Q: What does B3LYP-D4/C-PCM give for the first intermediate in the aqueous oxidation of the Ga-As bond of GaCl2(H2O)-AsH2 (a cluster model of GaAs) by Br2 (3 further explicit waters, etchant at 1 mol/L, multistep oxidation; at this point: with the bond whole and no new group other than water on the metal after the oxidant has split)?
A: The Ga-As distance (bond to the leaving group) is 2.513 Å.

Task: estimate the B3LYP-D4/C-PCM result for the first intermediate in the aqueous oxidation of the Ga-As bond of Ga(OH)2(H2O)-AsH2 (a cluster model of GaAs) by H2O2 (4 further explicit waters, etchant at 1 mol/L, multistep oxidation; at this point: with the bond whole and no new group other than water on the metal after the oxidant has split).
Answer: Ga-As distance (bond to the leaving group) 2.464 Å

Task: estimate the B3LYP-D4/C-PCM result for the fourth transition state in the aqueous oxidation of the Ga-As bond of GaCl2(H2O)-AsH2 (a cluster model of GaAs) by Br2 (3 further explicit waters, etchant at 1 mol/L, multistep oxidation; at this point: Ga-Br forms and As-Br breaks).
Answer: Ga-As distance (bond to the leaving group) 2.498 Å, magnitude of the imaginary frequency 58 cm-1, Ga-Br distance (forming bond) 2.805 Å and angle between the forming bond and the bond to the leaving group 66 degrees

Task: estimate the B3LYP-D4/C-PCM result for the intermediate in the aqueous cleavage of the Ga-As bond of GaCl2(H2O)-AsH2 (a cluster model of GaAs) by water (3 further explicit waters, in pure water, hydrolysis; at this point: with the bond whole and no new group other than water on the metal).
Answer: Ga-As distance (bond to the leaving group) 2.484 Å

Task: estimate the B3LYP-D4/C-PCM result for the intermediate that forms as HCl cleaves the Ga–As bond of an aqueous Ga(OH)$_2$(H$_2$O)-AsH$_2$ cluster representing GaAs (3 further explicit waters, etchant at 1 mol/L, its parts already together, direct path with no adduct; at this point: with the bond whole and no new group other than water on the metal).
Answer: Ga-As distance (bond to the leaving group) 2.468 Å

Q: What does B3LYP-D4/C-PCM give for the second transition state for Ga–As bond breaking in GaAs etching by liquid water (cluster model Ga(OH)$_2$(H$_2$O)-AsH$_2$) (2 further explicit waters, in pure water, hydrolysis; at this point: Ga-As breaks)?
A: The Ga-As distance (bond to the leaving group) is 3.116 Å and the magnitude of the imaginary frequency is 31 cm-1.

Task: estimate the B3LYP-D4/C-PCM result for the second transition state in the aqueous cleavage of the Ga-As bond of Ga(OH)2(H2O)-AsH2 (a cluster model of GaAs) by acid hydrolysis with H3O⁺ (1 further explicit water, etchant at 1 mol/L, hydrolysis; at this point: Ga-As breaks) (remark: the vibrations don't confirm a saddle).
Answer: Ga-As distance (bond to the leaving group) 3.572 Å and magnitude of the imaginary frequency 12 cm-1

Q: What does B3LYP-D4/C-PCM give for the first transition state in the aqueous cleavage of the Ga-As bond of Ga(OH)2(H2O)-AsH2 (a cluster model of GaAs) by HBr (3 further explicit waters, etchant at 1 mol/L, its parts already together, a path on which the metal first binds the new group; at this point: Ga-Br forms)?
A: The Ga-As distance (bond to the leaving group) is 2.422 Å, the magnitude of the imaginary frequency is 45 cm-1, the Ga-Br distance (forming bond) is 3.054 Å and the angle between the forming bond and the bond to the leaving group is 89 degrees.